Simulation summary

Within HSE06 on r2SCAN geometries, a Zn atom (bonded to 4 O; 3.74 Å from the defect) at interstitial H (charge -1; as a hydroxyl; nearest metals Ga at 2.2 Å, Ga at 2.3 Å, Ga at 2.6 Å, Zn at 2.7 Å and Ga at 2.8 Å) in amorphous InGaZnO4 generated with a cooling rate of 270 K/ps (remark: such values missed their lab check; a learned potential made the glass; metals trap two of the electrons, and in HSE06 such forms are almost never as stable as charge +1; includes a lasting rearrangement of the glass) is found to have a ⁶⁷Zn C_Q of 13.5 MHz.